Calculated properties

When a nanosheet of tetragonal BiOI (2 layers) is calculated with PBE+D3(BJ), the mean NN distance is 2.692 angstrom, the distance between the outermost atomic planes is 15.37 angstrom and the mean interlayer distance is 9.183 angstrom.